Calculated properties

Task: estimate the HSE06 result for a sheet of Si3H.
Answer: ionization potential 5.04 eV

Task: estimate the PBEsol result for ordered Hf2.5Zr0.5AlN in Cm.
Answer: mean distance from Al to its 8 nearest neighbours 2.861 Å